First-principles data

HSE06 on r²SCAN geometries gives an O atom (bonded to 2 In, 1 Ga and 1 Zn; 3.03 Å from the defect) at an O vacancy (charge 0; the missing O was bonded to 2 In and 1 Ga; nearest metals Ga at 1.9 Å, In at 1.9 Å, In at 2.4 Å, Zn at 3.3 Å and Zn at 3.4 Å) in InGaZnO₄ in a low-density amorphous state at 4.75 g/cm³ (remark: such values missed their lab check; a learned potential made the glass; the structure isn't a minimum in HSE06) a ¹⁷O C_Q of -2.42 MHz.